Crystal & Space group & Case & Functional & Remark & Result \\
\hline
chalcopyrite SnCdAs$_{2}$ & I$\bar{4}$2d, tetragonal & Mg$_{Sn}$ defect, sublattice concentration 1/8 & r2SCAN+rVV10 & doubtful: it includes the strain energy of another functional's geometry & substitution energy 0.48 eV \\
SnGeO$_{3}$ & P2$_{1}$/c, monoclinic & 2D slab, layer count 1 & HSE06 hybrid DFT & - & calculated smallest direct gap 3.395 eV; hole mass (harmonic mean over directions) 0.936 m_e \\